Calculated properties

DFT (PBE) run on FeMoPBi (P3m1) finished: density of states at the Fermi level = 1.032 states/eV per atom, mean Fermi velocity = 2.214 10⁵ m/s, spin polarisation near the Fermi level = -46.76 %, largest spin moment on one atom = 1.222 μB
DFT (PBEsol) run on monoclinic PtCoFe₂B₄ (Pm, no. 6) finished: lattice constant a = 3.995 Å, lattice constant b = 3.103 Å, lattice constant c = 5.400 Å, density = 10.15 g/cm³, mean distance to the nearest neighbour = 1.967 Å, β of the conventional cell = 92.24 °
DFT (PBE) run on Co2PtNi2 (R-3m), -0.8% biaxial strain in the (0001) plane finished: density of states within about 0.2 eV of the Fermi level = 1.170 states/eV per atom, spin polarisation near the Fermi level = -72.64 %, largest spin moment on one atom = 1.821 μB
DFT (PBEsol) run on SnAl3 (Cmmm) finished: volume = 19.2 Å³/atom